compound & case & method & remark & result \\
\hline
a-InGaZnO (In:Ga:Zn = 1:4:1) & O atom (neighbours Ga at 1.87 Å (which has 5 O), Ga at 1.89 Å (5 O), In at 2.14 Å (6 O); 2.59 Å from the defect) at an O vacancy holding one H (charge -1; as H on metal; the missing O was bonded to 2 Ga; nearest metals Ga at 1.9 Å, Ga at 2.3 Å, Zn at 2.6 Å, Ga at 2.9 Å and Zn at 3.0 Å) & LAK ΔSCF on r2SCAN geometries & not checked against measurements; a learned potential made the glass; metals trap two of the electrons, and in HSE06 such forms are almost never as stable as charge +1; without the cell's charged background, about 0.2 eV higher per unit of positive charge & oxygen 1s core-level binding energy minus its mean value in the film without defects -0.56 eV \\
TiN(111)/orthorhombic Hf0.5Zr0.5O2/TiN(111) stack with 5.6 additional O atoms per nm² & O atom (bonded to 3 Ti at 2.18 to 2.19 Å and 2 Zr at 2.27 to 2.36 Å; 2.9 Å from the defect's centre; 1.3 Å outside the electrode's outer plane that the polarization points away from) at H on O's site (1.2 Å outside the electrode's outer plane that the polarization points away from) in a stack & LAK ΔSCF on r2SCAN geometries & atoms' shifts narrowly missed their lab check; one small model of the interface; the oxide has a head-to-head domain wall; the shift's zero is unsure by a few tenths of an eV & O 1s core-level shift vs. the average line 3–5.5 Å from the metal in pristine orthorhombic Hf0.5Zr0.5O2 -0.35 eV \\
La2O3(0001) (hexagonal, hydroxylated, 10.0 OH/nm²) & surface O atom (bonded to H and 2 La, and to Hf of the adsorbate; 0.1 Å below the adsorbate-free surface's top heavy atom) beside the adsorbed product of the step O-Hf(C5H5)(NMe2)2* + H2O → O-Hf(C5H5)(NMe2)(OH)* + HNMe2 (earlier: HfCp(NMe2)3 binds at O-H and loses NMe2 as HNMe2), coverage 0.83 × 10¹⁴ cm⁻² & r2SCAN ΔSCF on r2SCAN+rVV10 geometries & its lab check passed, but had no case like this; one of several forms of this termination; the surface is metastable, as it has a lower form; the substrate's O line converged slowly; the product may have lower forms; a little less sure, as it converged slowly & O 1s binding energy shift relative to the substrate peak 2.80 eV; final-state component of the O 1s CLS (referenced to the substrate line) 1.22 eV \\
amorphous InGaO_x (In/Ga = 2/1) & O atom (neighbours Ga at 1.89 Å (which has 4 O), In at 2.25 Å (6 O), In at 2.26 Å (6 O), In at 2.36 Å (6 O)), undefected host, quenched structure no. 8 & LAK ΔSCF on r2SCAN geometries & not checked against measurements; a learned potential made the glass & oxygen 1s core-level binding energy minus its mean value in the film without defects 0.03 eV \\